Computed values

## brannerite-type magnesium metavanadate (C2/m, No. 12)
r2SCAN+rVV10 results
electrons per atom (filled shells, V 3d): 2.9
band centre from the valence band top (filled shells, V 3d): -3.26 eV
electrons per atom (filled shells, O 2p): 4.8
band centre from the valence band top (filled shells, O 2p): -2.27 eV

## Tb6IrI10 (P-1)
r2SCAN+rVV10 results
electrons per atom (filled shells, Tb 5d): 2.1
electrons per atom (filled shells, Ir 5d): 7.8
band centre from the valence band top (filled shells, Ir 5d): -2.97 eV
electrons per atom (filled shells, I 5p): 5.3
band centre from the valence band top (filled shells, I 5p): -4.12 eV

## tetragonal Ge<sub>2</sub>Ni<sub>2</sub>U (I4/mmm, No. 139)
r²SCAN results
electrons per atom (filled shells, U 6d): 2.8
band centre from the Fermi level (filled shells, U 6d): -3.21 eV
electrons per atom (filled shells, U 5f): 2.9
band centre from the Fermi level (filled shells, U 5f): -0.82 eV
electrons per atom (filled shells, Ni 3d): 8.9
band centre from the Fermi level (filled shells, Ni 3d): -2.16 eV

## cubic Ge<sub>6</sub>Mn<sub>7</sub>Zr<sub>4</sub> (Im-3m, No. 229)
r²SCAN results
electrons per atom (filled shells, Ge 4p): 3.2
band centre from the Fermi level (filled shells, Ge 4p): -3.38 eV